Calculated properties

| formula | symmetry | method | result |
|---|---|---|---|
| TlPt$_{5}$As | P4/mmm | r²SCAN | elongation of the Wulff shape 1; degree of flatness of the equilibrium particle shape 1.05; Wulff-averaged surface energy 1.19 J/m2; formation energy of a 5-nanometer particle -0.019 eV per atom; degree of sphericity of the equilibrium crystal habit 0.96 |
| Fe13Ge2 | P-1 | r²SCAN | elongation of the Wulff shape 1.03; degree of flatness of the equilibrium particle shape 1.06; percentage of total facet area from the dominant form in the equilibrium morphology 14 %; Wulff-averaged surface energy 2.18 J/m2; formation energy of a 5-nanometer particle 0.159 eV per atom; degree of sphericity of the equilibrium crystal habit 0.96 |
| mu-Nb6Fe7 | R-3m | r²SCAN | elongation of the Wulff shape 1; degree of flatness of the equilibrium particle shape 1; percentage of total facet area from the dominant form in the equilibrium morphology 29 %; Wulff-averaged surface energy 2.67 J/m2; formation energy of a 5-nanometer particle 0.263 eV per atom; degree of sphericity of the equilibrium crystal habit 0.98 |
| Th$_{2}$CH$_{2}$ | P-3m1 | r²SCAN | elongation of the Wulff shape 1; degree of flatness of the equilibrium particle shape 1.57; percentage of total facet area from the dominant form in the equilibrium morphology 60 %; Wulff-averaged surface energy 1.09 J/m2; formation energy of a 5-nanometer particle -0.482 eV per atom; degree of sphericity of the equilibrium crystal habit 0.85 |
| Sb$_{2}$Se | P-3m1 | r2SCAN+D4 | elongation of the Wulff shape 1; degree of flatness of the equilibrium particle shape 2.34; percentage of total facet area from the dominant form in the equilibrium morphology 55 %; Wulff-averaged surface energy 0.29 J/m2; formation energy of a 5-nanometer particle -0.054 eV per atom; degree of sphericity of the equilibrium crystal habit 0.78 |
| Zr$_{4}$C$_{3}$N | R-3m | r²SCAN | elongation of the Wulff shape 1; degree of flatness of the equilibrium particle shape 1; percentage of total facet area from the dominant form in the equilibrium morphology 99 %; Wulff-averaged surface energy 1.657 J/m2; formation energy of a 5-nanometer particle -1.080 eV per atom; degree of sphericity of the equilibrium crystal habit 0.81 |
| HfZrTi2P2 | I4mm | r²SCAN | elongation of the Wulff shape 1.12; degree of flatness of the equilibrium particle shape 1; percentage of total facet area from the dominant form in the equilibrium morphology 48 %; Wulff-averaged surface energy 2.07 J/m2; formation energy of a 5-nanometer particle -0.976 eV per atom; degree of sphericity of the equilibrium crystal habit 0.95 |
| Mn8Ge | Fmmm | r²SCAN | elongation of the Wulff shape 1; degree of flatness of the equilibrium particle shape 1.049; percentage of total facet area from the dominant form in the equilibrium morphology 23 %; Wulff-averaged surface energy 1.52 J/m2; formation energy of a 5-nanometer particle 0.130 eV per atom; degree of sphericity of the equilibrium crystal habit 0.96 |
| TiPd6Bi | P4/mmm | r2SCAN+rVV10 | elongation of the Wulff shape 1; degree of flatness of the equilibrium particle shape 1.23; percentage of total facet area from the dominant form in the equilibrium morphology 42 %; Wulff-averaged surface energy 1.636 J/m2; formation energy of a 5-nanometer particle -0.242 eV per atom; degree of sphericity of the equilibrium crystal habit 0.94 |
| HfZn | Pm-3m | r²SCAN | elongation of the Wulff shape 1; degree of flatness of the equilibrium particle shape 1; percentage of total facet area from the dominant form in the equilibrium morphology 40 %; Wulff-averaged surface energy 2.03 J/m2; formation energy of a 5-nanometer particle 0.039 eV per atom; degree of sphericity of the equilibrium crystal habit 0.98 |
| Tl3TaSe4 | I-43m | r2SCAN+rVV10 | elongation of the Wulff shape 1; degree of flatness of the equilibrium particle shape 1; percentage of total facet area from the dominant form in the equilibrium morphology 90 %; Wulff-averaged surface energy 0.259 J/m2; formation energy of a 5-nanometer particle -0.612 eV per atom; degree of sphericity of the equilibrium crystal habit 0.93 |
| AlEu$_{2}$Li | P4/mmm | r2SCAN+rVV10 | elongation of the Wulff shape 1; degree of flatness of the equilibrium particle shape 1.28; percentage of total facet area from the dominant form in the equilibrium morphology 26 %; Wulff-averaged surface energy 0.75 J/m2; formation energy of a 5-nanometer particle 0.031 eV per atom; degree of sphericity of the equilibrium crystal habit 0.93 |
| Sc2InSe4 | Cmcm | r2SCAN+rVV10 | elongation of the Wulff shape 1.08; degree of flatness of the equilibrium particle shape 1.168; Wulff-averaged surface energy 0.55 J/m2; formation energy of a 5-nanometer particle -1.398 eV per atom; degree of sphericity of the equilibrium crystal habit 0.92 |
| Co$_{5}$Fe | Cmmm | r²SCAN | elongation of the Wulff shape 1.08; degree of flatness of the equilibrium particle shape 1.002; percentage of total facet area from the dominant form in the equilibrium morphology 36 %; Wulff-averaged surface energy 2.61 J/m2; formation energy of a 5-nanometer particle 0.210 eV per atom; degree of sphericity of the equilibrium crystal habit 0.96 |
| Co$_{2}$Fe$_{7}$ | P-3m1 | r²SCAN | elongation of the Wulff shape 1.02; degree of flatness of the equilibrium particle shape 1; Wulff-averaged surface energy 2.69 J/m2; formation energy of a 5-nanometer particle 0.130 eV per atom; degree of sphericity of the equilibrium crystal habit 0.97 |
| hexagonal Laves phase zirconium dialuminide | - | r²SCAN | elongation of the Wulff shape 1.02; degree of flatness of the equilibrium particle shape 1; percentage of total facet area from the dominant form in the equilibrium morphology 26 %; Wulff-averaged surface energy 1.77 J/m2; formation energy of a 5-nanometer particle -0.368 eV per atom; degree of sphericity of the equilibrium crystal habit 0.98 |
| ZrSeS | P3m1 | r2SCAN+D4 | elongation of the Wulff shape 1; formation energy of a 5-nanometer particle -1.609 eV per atom |
| Y5Pt3 | P63/mcm | r2SCAN+rVV10 | elongation of the Wulff shape 1; degree of flatness of the equilibrium particle shape 1.24; percentage of total facet area from the dominant form in the equilibrium morphology 29 %; Wulff-averaged surface energy 1.278 J/m2; formation energy of a 5-nanometer particle -0.794 eV per atom; degree of sphericity of the equilibrium crystal habit 0.97 |
| cubic BaFeO3 | Pm-3m | r²SCAN | elongation of the Wulff shape 1; degree of flatness of the equilibrium particle shape 1; percentage of total facet area from the dominant form in the equilibrium morphology 99 %; Wulff-averaged surface energy 0.656 J/m2; formation energy of a 5-nanometer particle -2.132 eV per atom; degree of sphericity of the equilibrium crystal habit 0.95 |
| Fe$_{6}$Ge$_{5}$ | C2/m | r²SCAN | elongation of the Wulff shape 1.12; degree of flatness of the equilibrium particle shape 1.076; percentage of total facet area from the dominant form in the equilibrium morphology 25 %; Wulff-averaged surface energy 1.23 J/m2; formation energy of a 5-nanometer particle 0.177 eV per atom; degree of sphericity of the equilibrium crystal habit 0.94 |
| Tb2Pt3Ge5 | Cmc21 | r2SCAN+rVV10 | elongation of the Wulff shape 1.02; degree of flatness of the equilibrium particle shape 1.099; Wulff-averaged surface energy 1.24 J/m2; formation energy of a 5-nanometer particle -0.664 eV per atom |
| BiY$_{3}$O$_{6}$ | R-3 | r²SCAN | elongation of the Wulff shape 1.02; degree of flatness of the equilibrium particle shape 1; Wulff-averaged surface energy 0.94 J/m2; formation energy of a 5-nanometer particle -3.029 eV per atom; degree of sphericity of the equilibrium crystal habit 0.94 |
| Th4GeSe3 | I4/mmm | r²SCAN | elongation of the Wulff shape 1.1; degree of flatness of the equilibrium particle shape 1; percentage of total facet area from the dominant form in the equilibrium morphology 68 %; Wulff-averaged surface energy 0.76 J/m2; formation energy of a 5-nanometer particle -1.378 eV per atom; area fraction of {001} facets in the Wulff shape 31.1 % |
| La$_{3}$SbO | Pm-3m | r2SCAN+rVV10 | elongation of the Wulff shape 1; degree of flatness of the equilibrium particle shape 1; percentage of total facet area from the dominant form in the equilibrium morphology 31 %; Wulff-averaged surface energy 0.943 J/m2; formation energy of a 5-nanometer particle -1.619 eV per atom; degree of sphericity of the equilibrium crystal habit 0.96 |